First-principles data

We ran PBEsol on HSE06 geometries on Ge on Si's site next to a vacancy of N in β-Si3N4 (P63/m) (charge -2, spin 1/2, on the N site with 3 Si at a mean 1.74 Å, about Cs symmetry, nucleus: N with 2 Si at 1.66 to 1.67 Å and 1 Ge at 2.15 Å, 2.15 Å from the atom with the most spin, mean of 2 alike) and found that its ¹⁴N Fermi contact hyperfine constant is 35.5 MHz, its axial part b of the ¹⁴N hyperfine interaction (A∥ = a<sub>iso</sub> + 2b) is 3.83 MHz, its ¹⁴N nuclear quadrupole coupling constant is -1.59 MHz and its atomic spin population (Voronoi partitioning) is 0.093 electrons.

We ran ωB97X-D3(BJ) on gaseous SiF2(OEt)⁺ (singlet, cation of: ethoxodifluorosilicon) and found that its ZPE correction is 2.134 eV.

When a molybdenum dopant on an aluminum site in yttrium aluminum garnet (Y<sub>3</sub>Al<sub>5</sub>O<sub>12</sub>) (at the 16a Wyckoff position with 6 O nearest neighbours, average distance 1.92 Å) is calculated with G0W0@r²SCAN + r²SCAN relaxation energies (remark: less sure for a partly filled d or f shell; an unsure finite-size correction; the host's gap may be too narrow; not converged with the cell's size; not checked against measurements), the (3+/2+) level relative to the valence band maximum is 1.99 eV.

We ran r²SCAN+rVV10 on a vacuum-separated HfO<sub>2</sub> (100) slab containing 6 cation planes and constructed from the antipolar orthorhombic structure (space group Pbca) (indices for (a, b, c) = (10.0, 5.2, 5.0) Å, substitutional NH on O sites, 2 per 26 Å² on each side) (remark: not checked against measurements) and found that its specific surface energy (mean of both faces, relative to the crystal and free NH3 and H2O at 0 K) is 3.5 J/m2, its energy measured from bulk monoclinic (P21/c) and reservoirs of free NH<sub>3</sub> and H<sub>2</sub>O at 0 K is 969.7 meV per cation, its bulk energy difference ΔE, parent phase minus monoclinic (P21/c) phase is 24.0 meV per cation and its reaction energy relative to the bare film per O replaced by NH, with NH<sub>3</sub> consumed and H<sub>2</sub>O released (negative if favorable) is 0.892 eV.